DFT-r2SCAN gives TlY(SeO4)2 (space group C2/m, no. 12) a volume of 18.2 Å³/atom.
r2SCAN+rVV10 predicts that Ba3Al2Sb4 (space group Pnma, no. 62) has a volume of 34.5 Å³/atom.
r2SCAN+U gives CuMoSbO6 (space group P42nm) a volume of 11.0 Å³/atom.
DFT-r2SCAN gives Rb3(O2)2F (space group Immm) a volume of 20.7 Å³/atom.
r2SCAN+U gives FrRa2Cr2F11 (space group I4/mmm, no. 139) a volume of 18.3 Å³/atom.
DFT-r2SCAN gives YCuO3 (space group P6_3cm, no. 185) a volume of 12.2 Å³/atom.
DFT-r2SCAN predicts that Nb3MnIr4 (space group Pmma, no. 51) has a volume of 15.4 Å³/atom.
r2SCAN+rVV10 predicts that K3HgBr5 (space group I4/mcm, no. 140) has a volume of 32.4 Å³/atom.
r2SCAN+rVV10 predicts that Rb2SrThS4 (space group P2/m) has a volume of 30.1 Å³/atom.
DFT-r2SCAN gives YAgGa3 (space group I-4m2) a volume of 19.0 Å³/atom.
DFT-r2SCAN predicts that BaCaB12 (space group Fm-3m, no. 225) has a volume of 10.6 Å³/atom.
DFT-r2SCAN gives Hf5ZrN4 (space group C2/m, no. 12) a volume of 14.0 Å³/atom.